First-principles data

2H-SiC [P63mc], started as wurtzite; GGA-PBE; energy relative to the P3m1 structure 3.28 meV/atom